DFT results

According to DFT (r2SCAN), corundum Ir2O3 has a volumetric mass density of 13.06 g cm⁻³, a formation energy ΔE_cp relative to the most competing phases of 375 meV per atom and an E_coh per atom of 5.03 eV atom⁻¹.
At the r2SCAN+rVV10 level, Pr2PtGeRu2O12 [P312] (remark: 4f moments left out) shows a maximum on-site magnetic moment of 1.57 μ_B, a magnetization of 0.00 T and an energy of the lowest non-ferromagnetic order relative to the ferromagnetic state of -15 meV per magnetic atom.